[HSE06+SOC] Ba2CaS3 (space group P-3m1), holes: S at carrier concentration 1e+18 cm⁻³ and T = 300 K = 510 μV/K, S at carrier concentration 1e+19 cm⁻³ and T = 300 K = 320 μV/K, S at carrier concentration 1e+20 cm⁻³ and T = 300 K = 168 μV/K, S at carrier concentration 1e+21 cm⁻³ and T = 300 K = 69 μV/K
[r2SCAN+SOC] half-Heusler YPdBi, negative charge carriers (e⁻) (remark: The undoped crystal's own electrons and holes change the coefficient by 10 μV/K or more up to 10¹⁹ per cm³ at 300 K, up to 10²⁰ at 600 K and up to 10²⁰ at 900 K, and the second set's often at heavier doping and lower temperature too. Those values, of which some even have their sign reversed, hang on the gap, and on giving electrons and holes the same relaxation time. HSE06 gives these bands a gap of 0.12 eV): S at carrier concentration 1e+18 cm⁻³ and T = 300 K = 6 μV/K, S at carrier concentration 1e+19 cm⁻³ and T = 300 K = -126 μV/K, S at carrier concentration 1e+20 cm⁻³ and T = 300 K = -203 μV/K, S at carrier concentration 1e+21 cm⁻³ and T = 300 K = -54 μV/K
[r2SCAN+SOC] LiUO2(AsO4)·4H2O (space group P4/n), electrons (remark: The electrons are so heavy that they may hop rather than move in bands, which the calculation assumes): S at carrier concentration 1e+18 cm⁻³ and T = 300 K = -802 μV/K, S at carrier concentration 1e+19 cm⁻³ and T = 300 K = -603 μV/K, S at carrier concentration 1e+20 cm⁻³ and T = 300 K = -404 μV/K, S at carrier concentration 1e+21 cm⁻³ and T = 300 K = -200 μV/K
[HSE06+SOC] tetragonal PbZr₃O₈ (space group I-42m), negative charge carriers (e⁻): S at carrier concentration 1e+18 cm⁻³ and T = 300 K = -475 μV/K, S at carrier concentration 1e+19 cm⁻³ and T = 300 K = -280 μV/K, S at carrier concentration 1e+20 cm⁻³ and T = 300 K = -113 μV/K, S at carrier concentration 1e+21 cm⁻³ and T = 300 K = -33 μV/K
[r2SCAN+SOC] orthorhombic In₃(BF₄)F₂ (space group Cmcm), valence-band holes: S at carrier concentration 1e+18 cm⁻³ and T = 300 K = 573 μV/K, S at carrier concentration 1e+19 cm⁻³ and T = 300 K = 375 μV/K, S at carrier concentration 1e+20 cm⁻³ and T = 300 K = 183 μV/K, S at carrier concentration 1e+21 cm⁻³ and T = 300 K = 42 μV/K
[r2SCAN+SOC] orthorhombic SrLa₃MgAlO₈ (space group Amm2), negative charge carriers (e⁻): S at carrier concentration 1e+18 cm⁻³ and T = 300 K = -430 μV/K, S at carrier concentration 1e+19 cm⁻³ and T = 300 K = -237 μV/K, S at carrier concentration 1e+20 cm⁻³ and T = 300 K = -82 μV/K
[HSE06+SOC] monoclinic Sc₄OsCl₄ (space group C2/c), valence-band holes: S at carrier concentration 1e+18 cm⁻³ and T = 300 K = 684 μV/K, S at carrier concentration 1e+19 cm⁻³ and T = 300 K = 485 μV/K, S at carrier concentration 1e+20 cm⁻³ and T = 300 K = 286 μV/K, S at carrier concentration 1e+21 cm⁻³ and T = 300 K = 83 μV/K
[r2SCAN+SOC] cubic TiFeRhAl (space group F-43m), negative charge carriers (e⁻) (remark: The undoped crystal's own electrons and holes change the coefficient by 10 μV/K or more up to 10¹⁸ per cm³ at 300 K, up to 10¹⁹ at 600 K and up to 10²⁰ at 900 K, and the second set's often at heavier doping and lower temperature too. Those values, of which some even have their sign reversed, hang on the gap, and on giving electrons and holes the same relaxation time. HSE06 gives these bands a gap of 1.28 eV): S at carrier concentration 1e+18 cm⁻³ and T = 300 K = -678 μV/K, S at carrier concentration 1e+19 cm⁻³ and T = 300 K = -492 μV/K, S at carrier concentration 1e+20 cm⁻³ and T = 300 K = -295 μV/K, S at carrier concentration 1e+21 cm⁻³ and T = 300 K = -106 μV/K
[r2SCAN+SOC] rhombohedral CuGePS (space group R3m), negative charge carriers (e⁻) (remark: The undoped crystal's own electrons and holes change the coefficient by 10 μV/K or more up to 10¹⁹ per cm³ at 300 K, up to 10²⁰ at 600 K and up to 10²⁰ at 900 K, and the second set's often at heavier doping and lower temperature too. Those values hang on the gap, and on giving electrons and holes the same relaxation time. r2SCAN usually makes a gap too narrow. HSE06 gives these bands a gap of 0.63 eV): S at carrier concentration 1e+18 cm⁻³ and T = 300 K = -89 μV/K, S at carrier concentration 1e+19 cm⁻³ and T = 300 K = -146 μV/K, S at carrier concentration 1e+20 cm⁻³ and T = 300 K = -108 μV/K, S at carrier concentration 1e+21 cm⁻³ and T = 300 K = -37 μV/K
[HSE06+SOC] hexagonal RbSr(CO₃)F (space group P-6m2), valence-band holes: S at carrier concentration 1e+18 cm⁻³ and T = 300 K = 662 μV/K, S at carrier concentration 1e+19 cm⁻³ and T = 300 K = 464 μV/K, S at carrier concentration 1e+20 cm⁻³ and T = 300 K = 265 μV/K, S at carrier concentration 1e+21 cm⁻³ and T = 300 K = 79 μV/K
[r2SCAN+SOC] LiBeSb (space group P63mc), electrons (remark: The undoped crystal's own electrons and holes change the coefficient by 10 μV/K or more up to 10¹⁸ per cm³ at 900 K, and the second set's often at heavier doping and lower temperature too. Those values hang on the gap, and on giving electrons and holes the same relaxation time. r2SCAN usually makes a gap too narrow. HSE06 gives these bands a gap of 1.12 eV): S at carrier concentration 1e+18 cm⁻³ and T = 300 K = -538 μV/K, S at carrier concentration 1e+19 cm⁻³ and T = 300 K = -342 μV/K, S at carrier concentration 1e+20 cm⁻³ and T = 300 K = -159 μV/K, S at carrier concentration 1e+21 cm⁻³ and T = 300 K = -60 μV/K
[HSE06+SOC] RbAuBr3 (space group C2/m), holes: S at carrier concentration 1e+18 cm⁻³ and T = 300 K = 461 μV/K, S at carrier concentration 1e+19 cm⁻³ and T = 300 K = 271 μV/K, S at carrier concentration 1e+20 cm⁻³ and T = 300 K = 124 μV/K, S at carrier concentration 1e+21 cm⁻³ and T = 300 K = 35 μV/K
[HSE06+SOC] monoclinic Ag₂Mg₂TeO₆ (space group C2/m), valence-band holes: S at carrier concentration 1e+18 cm⁻³ and T = 300 K = 588 μV/K, S at carrier concentration 1e+19 cm⁻³ and T = 300 K = 391 μV/K, S at carrier concentration 1e+20 cm⁻³ and T = 300 K = 200 μV/K, S at carrier concentration 1e+21 cm⁻³ and T = 300 K = 58 μV/K
[HSE06+SOC] monoclinic BaAgVS₄ (space group P2₁/m), valence-band holes: S at carrier concentration 1e+18 cm⁻³ and T = 300 K = 590 μV/K, S at carrier concentration 1e+19 cm⁻³ and T = 300 K = 393 μV/K, S at carrier concentration 1e+20 cm⁻³ and T = 300 K = 207 μV/K, S at carrier concentration 1e+21 cm⁻³ and T = 300 K = 71 μV/K
[HSE06+SOC] rhombohedral CdIn₄As₄S (space group R3m), negative charge carriers (e⁻): S at carrier concentration 1e+18 cm⁻³ and T = 300 K = -125 μV/K, S at carrier concentration 1e+19 cm⁻³ and T = 300 K = -40 μV/K
[r2SCAN+SOC] CdP2 (space group Pna21), electrons: S at carrier concentration 1e+18 cm⁻³ and T = 300 K = -535 μV/K, S at carrier concentration 1e+19 cm⁻³ and T = 300 K = -339 μV/K, S at carrier concentration 1e+20 cm⁻³ and T = 300 K = -161 μV/K, S at carrier concentration 1e+21 cm⁻³ and T = 300 K = -45 μV/K
[HSE06+SOC] monoclinic Hg₂Cr₂O₈·H₂O (space group C2/c), valence-band holes: S at carrier concentration 1e+18 cm⁻³ and T = 300 K = 709 μV/K, S at carrier concentration 1e+19 cm⁻³ and T = 300 K = 511 μV/K, S at carrier concentration 1e+20 cm⁻³ and T = 300 K = 313 μV/K, S at carrier concentration 1e+21 cm⁻³ and T = 300 K = 123 μV/K
[HSE06+SOC] orthorhombic SrBiO₂Cl (space group Cmcm), negative charge carriers (e⁻): S at carrier concentration 1e+18 cm⁻³ and T = 300 K = -596 μV/K, S at carrier concentration 1e+19 cm⁻³ and T = 300 K = -400 μV/K, S at carrier concentration 1e+20 cm⁻³ and T = 300 K = -216 μV/K, S at carrier concentration 1e+21 cm⁻³ and T = 300 K = -69 μV/K
[HSE06+SOC] monoclinic MgCdSe₂ (space group Cm), negative charge carriers (e⁻): S at carrier concentration 1e+18 cm⁻³ and T = 300 K = -268 μV/K, S at carrier concentration 1e+19 cm⁻³ and T = 300 K = -103 μV/K, S at carrier concentration 1e+20 cm⁻³ and T = 300 K = -27 μV/K
[r2SCAN+SOC] Sr4BiNTe (space group I4mm), electrons (remark: The undoped crystal's own electrons and holes change the coefficient by 10 μV/K or more up to 10¹⁸ per cm³ at 900 K, and the second set's often at heavier doping and lower temperature too. Those values hang on the gap, and on giving electrons and holes the same relaxation time. r2SCAN usually makes a gap too narrow. HSE06 gives these bands a gap of 0.94 eV): S at carrier concentration 1e+18 cm⁻³ and T = 300 K = -366 μV/K, S at carrier concentration 1e+19 cm⁻³ and T = 300 K = -180 μV/K, S at carrier concentration 1e+20 cm⁻³ and T = 300 K = -56 μV/K
[HSE06+SOC] monoclinic Mg₂HgTe₃ (space group Cc), negative charge carriers (e⁻): S at carrier concentration 1e+18 cm⁻³ and T = 300 K = -260 μV/K, S at carrier concentration 1e+19 cm⁻³ and T = 300 K = -99 μV/K, S at carrier concentration 1e+20 cm⁻³ and T = 300 K = -28 μV/K
[r2SCAN+SOC] triclinic ZnIn₂Se₂S₂ (space group P1), valence-band holes: S at carrier concentration 1e+18 cm⁻³ and T = 300 K = 477 μV/K, S at carrier concentration 1e+19 cm⁻³ and T = 300 K = 286 μV/K, S at carrier concentration 1e+20 cm⁻³ and T = 300 K = 135 μV/K, S at carrier concentration 1e+21 cm⁻³ and T = 300 K = 59 μV/K
[HSE06+SOC] YScO3 (space group P63cm), holes: S at carrier concentration 1e+18 cm⁻³ and T = 300 K = 623 μV/K, S at carrier concentration 1e+19 cm⁻³ and T = 300 K = 427 μV/K, S at carrier concentration 1e+20 cm⁻³ and T = 300 K = 251 μV/K, S at carrier concentration 1e+21 cm⁻³ and T = 300 K = 132 μV/K
[HSE06+SOC] monoclinic In₂Sn₃S₇ (space group P2₁/m), negative charge carriers (e⁻): S at carrier concentration 1e+18 cm⁻³ and T = 300 K = -515 μV/K, S at carrier concentration 1e+19 cm⁻³ and T = 300 K = -320 μV/K, S at carrier concentration 1e+20 cm⁻³ and T = 300 K = -149 μV/K, S at carrier concentration 1e+21 cm⁻³ and T = 300 K = -42 μV/K